DFT results

## interstitial H in a non-crystalline In-Sn-Zn mixed oxide (In:Sn:Zn = 1:1:1 by moles of metal), 150-atom sample no. 1, Fermi level at the conduction band minimum, against ½H2
HSE06 (relaxed in HSE06) results
remark: a learned potential made the glass; not checked against measurements
minimum formation energy among the sites for charge +1: -1.62 eV
defect formation energy at the lowest-energy site (q = -1, only the hydride counted for q = -1): 1.02 eV

## H_i in a-In-W-O (In:W = 14:1), 156-atom sample no. 2, Fermi level at the conduction band minimum, against ½H2
DD-PBE0 results
remark: a learned potential made the glass; not checked against measurements; includes a lasting rearrangement of the glass
formation energy of the charge -1 defect at its most stable site as an OH group with two electrons trapped alongside: -0.14 eV

## interstitial H in amorphous In-Ga-Sn oxide (In:Ga:Sn = 4:1:1), 155-atom sample no. 4, Fermi level at the conduction band minimum, against ½H2
DD-PBE0 results
remark: a learned potential made the glass; not checked against measurements; includes a lasting rearrangement of the glass
formation energy of the charge -1 defect at its most stable site as an OH group with two electrons trapped alongside: 0.21 eV

## H_i in a-Sn-Zn-O (Sn:Zn = 1:1), 155-atom sample no. 3, Fermi level at the conduction band minimum, against ½H2
HSE06 (relaxed in HSE06) results
remark: a learned potential made the glass; not checked against measurements
minimum formation energy among the sites for charge +1: -1.09 eV
defect formation energy at the lowest-energy site (q = -1, only the hydride counted for q = -1): 1.01 eV

## interstitial H in a non-crystalline In-Ga-Zn mixed oxide (In:Ga:Zn = 5:1:3 by moles of metal), 168-atom sample no. 6, Fermi level at the conduction band minimum, against ½H2
HISS results
remark: a learned potential made the glass; not checked against measurements
minimum formation energy among the sites for charge +1: -1.30 eV
defect formation energy at the lowest-energy site (q = -1, only the hydride counted for q = -1): 0.64 eV

## interstitial H in amorphous In-W oxide (In:W = 5:1), 165-atom sample no. 5, Fermi level at the conduction band minimum, against ½H2
DD-PBE0 results
remark: a learned potential made the glass; not checked against measurements
minimum formation energy among the sites for charge +1: -0.38 eV
defect formation energy at the lowest-energy site (q = -1, only the hydride counted for q = -1): 0.06 eV
formation energy of the charge -1 defect at its most stable site as an OH group with two electrons trapped alongside: -0.58 eV

## interstitial H in a non-crystalline In-Ga-Zn mixed oxide (In:Ga:Zn = 4:1:1 by moles of metal), 174-atom sample no. 1, Fermi level at the conduction band minimum, against ½H2
HISS results
remark: a learned potential made the glass; not checked against measurements
defect formation energy at the lowest-energy site (q = -1, only the hydride counted for q = -1): 0.63 eV

## H_i in a-In-Ti-O (In:Ti = 5:1), 155-atom sample no. 1, Fermi level at the conduction band minimum, against ½H2
HSE06 results
remark: a learned potential made the glass; not checked against measurements; includes a lasting rearrangement of the glass
formation energy of the charge -1 defect at its most stable site as an OH group with two electrons trapped alongside: -0.44 eV